{"formula": "WOCl4 adsorbed at the fluorinated (0001) face of α-Al2O3, 15.3 bridging F per square nanometre", "case": "molecularly adsorbed at 0.73 per nm²", "xc": "r²SCAN+rVV10", "remark": "not checked against measurements", "adsorption energy (negative if bound) [eV]": -0.47}
{"formula": "MoOCl2(ads) on Si-terminated t-MoSi2(112) (O precoverage = 12.1 nm⁻²)", "case": "surface cell area 1.24 nm²", "xc": "rev-vdW-DF2", "remark": "this method missed its lab check on clean surfaces; the surface itself rearranges; the layer rearranges into a higher form than its reference, and a lower one may exist; an adsorbed state may be short-lived; the layer has a lower arrangement that the search missed; may include a further rebuilding of the surface", "adsorption energy E_ads (negative = bound) [eV]": -1.28, "ΔE_ads relative to the clean surface (positive = weaker adsorption) [eV]": 2.80}
{"formula": "BCl3 on fluorinated β-Ga2O3(010) (2.9 terminal F and 8.7 bridging F per nm²)", "case": "molecularly adsorbed at 0.73 per nm²", "xc": "ωB97M-V//r²SCAN+rVV10", "remark": "not checked against measurements; the surface is metastable, as it has a lower form", "adsorption energy (negative if bound) [eV]": -1.53}
{"formula": "adsorbed SiF2 on the Si-terminated (111) surface of C54-phase TiSi2 at a preadsorbed Si coverage of 17.6 atoms nm⁻²", "case": "surface cell area 1.36 nm²", "xc": "r²SCAN+rVV10//rev-vdW-DF2", "remark": "the same calculation in rev-vdW-DF2 missed its lab check on clean surfaces; the surface itself rearranges; the layer rearranges into a lower form than its reference; the layer has a lower arrangement that the search missed; the search may have missed a lower arrangement of the layer", "adsorption energy E_ads (negative = bound) [eV]": -2.85, "ΔE_ads relative to the clean surface (positive = weaker adsorption) [eV]": -0.85}
{"formula": "Pt(MeCp)Me3 adsorbed on fluorinated monoclinic ZrO2(-111), with 18.0 F per nm²", "case": "molecularly adsorbed at 0.75 per nm²", "xc": "HSE06-D3//r²SCAN+rVV10", "remark": "not checked against measurements; the surface is metastable, as it has a lower form; a bond of the surface opens", "adsorption energy (negative if bound) [eV]": -0.96}
{"formula": "Si(nPr)Cl3 adsorbed on amorphous SiO2 with 4.1 Si-CH3 per nm²", "case": "molecularly adsorbed at 0.69 per nm²", "xc": "HSE06-D3//r²SCAN+rVV10", "remark": "not checked against measurements; one small patch, and a learned potential made the glass", "adsorption energy (negative if bound) [eV]": -0.74}
{"formula": "SF4 adsorbed on Si0.5Ge0.5(100)-(2×1), with one H on each dimer atom", "case": "coverage 0.82 per nm², intact", "xc": "ωB97M-V//r²SCAN+rVV10", "remark": "not checked against measurements; one random arrangement of the alloy; at best metastable, as a reacted form is lower in r2SCAN+rVV10", "adsorption energy (negative if bound) [eV]": -0.31}
{"formula": "RuO4 on a suspended single layer of MoS2", "case": "molecularly adsorbed at 0.72 per nm²", "xc": "RPBE-D3//r²SCAN+rVV10", "remark": "not checked against measurements", "adsorption energy (negative if bound) [eV]": -0.44}
{"formula": "AlCl3 on a suspended single layer of WS2", "case": "molecularly adsorbed at 0.72 per nm²", "xc": "ωB97M-V//r²SCAN+rVV10", "remark": "not checked against measurements; counts from the monomer, though the vapour can be largely dimers", "adsorption energy (negative if bound) [eV]": -0.78}
{"formula": "RuF4 adsorbed on Al-terminated RuAl(100) precovered with 11.2 F per nm²", "case": "surface cell area 1.07 nm²", "xc": "rev-vdW-DF2", "remark": "this method missed its lab check on clean surfaces; the surface itself rearranges; the layer rearranges into a higher form than its reference, and a lower one may exist", "adsorption energy E_ads (negative = bound) [eV]": -4.95, "ΔE_ads relative to the clean surface (positive = weaker adsorption) [eV]": 3.44}
{"formula": "Al(CH3)3(ads) on IrAl(110) with Al/Ir termination", "xc": "r²SCAN+rVV10//rev-vdW-DF2", "remark": "the same calculation in rev-vdW-DF2 missed its lab check; a bond is so stretched that an adsorbate may be little more than its pieces; some starts fell apart, so it may be short-lived", "adsorption energy E_ads (negative = bound) [eV]": -2.07, "formation energy, ΔE_form, using solid Al, CH4 gas and H2 gas as references [eV]": 0.11}
{"formula": "NH2 adsorption on OH- and H-covered Si(100)-2×1, one OH and one H per dimer, all OH on the same side of the row", "case": "molecularly adsorbed at 0.85 per nm²", "xc": "RPBE-D3//r²SCAN+rVV10", "remark": "not checked against measurements; a self-trapped state could be lower; the gap nearly closes, so it's sensitive to the cell and method; at best metastable, as a reacted form is lower in r2SCAN+rVV10; a bond of the surface opens", "adsorption energy (negative if bound) [eV]": -1.78}
{"formula": "benzene adsorbed on TiN(111), with a full layer of NH in the places of the next N", "case": "molecularly adsorbed at 1.08 per nm²", "xc": "r²SCAN+rVV10", "remark": "not checked against measurements; an idealized termination", "adsorption energy (negative if bound) [eV]": -0.48}
{"formula": "RuCpEt(CO)2 adsorbed on Co(0001), with a full layer of H in fcc hollows", "case": "coverage 1.19 per nm², intact", "xc": "r²SCAN+rVV10", "remark": "not checked against measurements", "adsorption energy (negative if bound) [eV]": -0.69}
{"formula": "ZnEt2 adsorbed on bare AlN(10-10)", "case": "molecularly adsorbed at 0.59 per nm²", "xc": "HSE06-D3//r²SCAN+rVV10", "remark": "not checked against measurements; at best metastable, as a reacted form is lower in r2SCAN+rVV10", "adsorption energy (negative if bound) [eV]": -2.56}
{"formula": "SiHMe3 adsorbed on β-Si3N4(0001) with 6.0 NH2 and 6.0 NH per nm²", "case": "molecularly adsorbed at 0.67 per nm²", "xc": "HSE06-D3//r²SCAN+rVV10", "remark": "not checked against measurements", "adsorption energy (negative if bound) [eV]": -0.47}